Calculated properties

excess Rh atom in non-crystalline HfAl2O5, charge state 0, averaged over cells by r2SCAN (remark: a learned potential made the glass) => Bader charge of Rh (at the transition state of migration) 0.07 e, net spin moment (at the transition state of migration) 1 μB, distance from Rh to its nearest atom (at the transition state of migration) 2.09 Å, strain energy of the glass (at the transition state of migration) 2.37 eV
bare Rh(111), surface Rh atom (bonded to H and 9 Rh; level with the adsorbate-free surface's top heavy atom) beside the adsorbed product of the step Pt(MeCp)Me3 → Pt(MeCp)Me2* + Me*, coverage 1.01 per nm² by r2SCAN on r2SCAN+rVV10 geometries (remark: the product may have lower forms) => Bader charge of Rh (ground state) 0.00 e, Bader charge of Rh (with the core hole, counting its charge) -0.11 e
hexagonal vanadium(III) nitride (P-6m2), Rh diffusion via vacancies, N-site substitutional–vacancy pair, vacancy also on the N site by r2SCAN => Bader charge of Rh (in the lowest state) -0.60 e, magnetic moment of Rh (in the lowest state) 0 μB, relaxation volume (in the lowest state) 11.4 Å³, shortest Rh-V distance (in the lowest state) 2.22 Å, shortest Rh-N distance (in the lowest state) 2.28 Å
cubic nickel disilicide (Fm-3m), Rh diffusion via vacancies, Si-site substitutional–vacancy pair, vacancy also on the Si site by r2SCAN => Bader charge of Rh (at the transition state) -1.81 e, magnetic moment of Rh (at the transition state) 0 μB, relaxation volume (at the transition state) -5.0 Å³, shortest Rh-Si distance (at the transition state) 2.25 Å, shortest Rh-Ni distance (at the transition state) 2.63 Å